Calculated properties

HSE predicts that ordered Hf$_{0.5}$Ti$_{0.5}$Rh$_3$ in P4/mmm, #123 has a density of states within about 0.2 eV of the Fermi level of 0.601 states/eV per atom.

PET-OMat-S (machine-learned potential) gives BaCaZn$_2$Sn$_2$ in P-3m1, #164 a shear modulus (Hill average) of 23.47 GPa, a Young's modulus (Hill average) of 57.78 GPa, an elastic constant C11 of 87.28 GPa, an elastic constant C12 of 18.12 GPa, an elastic constant C13 of 26.88 GPa and an elastic constant C33 of 34.03 GPa.